Computed values

wurtzite GaN with Ca on 16.7% of the cation sites and Hf on 16.7% of the cation sites, stress-free, one quasi-random Ga32Ca8Hf8N48 cell | r2SCAN+rVV10 | density: 6.274 g/cm³ | effective polar phonon frequency (perpendicular to c): 494 cm-1 | effective polar phonon frequency (along c): 429 cm-1
D022 HfAl$_3$ [I4/mmm], crystal structure from r2SCAN | LAK | product ρλ of resistivity and mean free path (constant mean free path, along a): 14.8 ×10⁻¹⁶ Ω m² | product ρλ of resistivity and mean free path (constant mean free path, along c): 15.9 ×10⁻¹⁶ Ω m² | product ρλ of resistivity and mean free path (constant mean free path, from the conductivity's mean over directions): 15.1 ×10⁻¹⁶ Ω m²
nitrogen incorporated in place of oxygen in an amorphous In-Ga-O network (In-to-Ga ratio of 1 to 2), O site with Ga–O = 1.82 Å and In–O = 2.10, 2.21 Å before defect formation, E$_F$ = E$_{CBM}$, chemical potentials from ½N$_2$ and ½O$_2$ | HSE06 (relaxed in HSE06) (remark: a learned potential made the glass; not checked against measurements, and a related check on crystals missed; one site in one model) | formation energy (charge +1): 6.12 eV | formation energy (charge 0): 4.55 eV | formation energy (charge -1): 3.64 eV
interstitial vanadium inside the layer in free-standing monolayer 2H-MoS2 | dielectric-dependent range-separated hybrid r2SCAN (remark: the same atoms are lower as another defect; such values missed their lab check) | transition level above valence band (+1/0): 0.77 eV | transition level below conduction band (+1/0): 1.98 eV | transition level relative to the vacuum level (+1/0): -5.88 eV | transition level above valence band (0/-1): 1.67 eV | transition level below conduction band (0/-1): 1.09 eV | transition level relative to the vacuum level (0/-1): -4.99 eV
heavily doped GaAs (F-43m) with 1.56% substitution of Ga by Si ([Si] = 3.4×10²⁰ cm⁻³), neutral dopants arranged periodically, fixed undoped r2SCAN cell, without spin-orbit interaction | r2SCAN (remark: the same calculation in HSE06 missed its lab check) | theoretical change in the band gap on doping (between the host-like band edges): -0.034 eV
wz-GaN with a cation-site B concentration of 8.33%, (0001) film, 0% biaxial strain, Ga$_{44}$B$_4$N$_{48}$ SQS cell, homogeneous polarization switching via the h-BN-like structure | PBEsol | spontaneous polarization (half the charge switched along c): 137.9 μC/cm²
wurtzite GaN [P63mc], B on Ga's site, neutral, 1e20 defects/cm³ | r2SCAN + T-matrix and Boltzmann transport (remark: this method missed its lab check) | mean phonon-defect scattering rate from the force-constant change alone (1 THz): 0.018 ns⁻¹ | mean phonon-defect scattering rate from the force-constant change alone (1.5 THz): 0.096 ns⁻¹ | mean phonon-defect scattering rate from the force-constant change alone (2 THz): 0.33 ns⁻¹ | mean phonon-defect scattering rate from the force-constant change alone (3 THz): 2.1 ns⁻¹ | mean phonon-defect scattering rate from the force-constant change alone (4 THz): 9.9 ns⁻¹ | mean phonon-defect scattering rate from the force-constant change alone (6 THz): 39 ns⁻¹
V_O defect in the interface region of a-HfO$_2$ on a-InGa$_3$Zn$_2$O$_8$, z = 2.0 Å into a-HfO$_2$ (z = 0 at interface 2), bonding neighbors: 3 Hf, E$_F$ = 0 at the a-InGa$_3$Zn$_2$O$_8$ VBM, O$_2$ molecules as chemical potential reference | HISS (remark: one site in one model; not converged with the cell's size; a lower structure may be missing; not checked against measurements) | formation energy (charge +2): -2.29 eV
the reaction CCHCHCHCHC* → CHCHCHC* + CHC* on Si-terminated C54-TiSi2(111) | harmonic transition-state theory on rev-vdW-DF2 (remark: this method missed its lab check on barriers; the barrier may be far too high, as the path may not begin at the reactant's lowest pose) | log10 of the forward rate constant in s⁻¹ (200 °C): 2.2 | log10 of the forward rate constant in s⁻¹ (300 °C): 4.1 | log10 of the forward rate constant in s⁻¹ (400 °C): 5.5
the reaction cyclo[CCHCHCH(O)CHCH]* + O* → cyclo[CCCHCH(O)CHCH]* + OH* on Mo(110) | r2SCAN+rVV10//rev-vdW-DF2 (remark: not checked against measurements) | reaction energy (each species adsorbed separately): 0.50 eV
interstitial H in amorphous In-Ga-Zn-O with an In:Ga:Zn atomic ratio of 5:1:3 | HSE06 (relaxed in HSE06) (remark: a learned potential made the glass; not checked against measurements; the RPA puts such levels lower in energy) | standard deviation over samples of the transition level (+1/-1, between each charge's most stable site, counting only the hydride at -1): 0.16 eV
reaction Ti(CH3)2Cp2* → Ti(CH2)(CH3)Cp2* + H* on Al-terminated Al3Ti(110) | r2SCAN+rVV10//rev-vdW-DF2 (remark: the same calculation in rev-vdW-DF2 missed its lab check; it probably has a faster way to split) | activation barrier from the adsorbed reactant: 1.18 eV | energy of the transition state relative to the gas-phase reactant: 0.50 eV
amorphous InGaZnO4, O atom (bonded to 3 In and 1 Zn; 2.64 Å from the defect) at an O vacancy (charge 0; the missing O was bonded to 3 In and 1 Zn; nearest metals Zn at 1.6 Å, In at 2.0 Å, In at 2.3 Å, In at 2.5 Å and Zn at 3.0 Å) | r2SCAN (remark: not checked against measurements; a learned potential made the glass; with the core hole its sign may differ) | initial-state O 1s binding-energy shift (relative to its element's mean in the defect-free film): 0.23 eV | initial-state O 1s binding-energy shift (relative to the same atom without the defect): 0.14 eV
CHCC(ads) → CCC(ads) + H(ads) on Al-terminated Al$_3$Ta(110) | rev-vdW-DF2 (remark: this method missed its lab check) | activation barrier from the adsorbed reactant: 1.73 eV
gaseous W(O)Me2⁻, doublet, anion of: dimethyloxotungsten | r2SCAN-D4//ωB97X-D3(BJ) | electronic energy of the quartet relative to the doublet: 0.34 eV
RuAl(110) (clean surface), P atom (bonded to 3 H, and to Ru of the surface) of intact adsorbed PH3, coverage 1.00 × 10¹⁴ cm⁻² | RPBE ΔSCF on r2SCAN+rVV10 geometries (remark: its lab check passed, but had no case like this; at best metastable, as a reacted form is lower) | core-level P 2p3/2 binding energy (from the Fermi level, calibrated to one measured line): 130.58 eV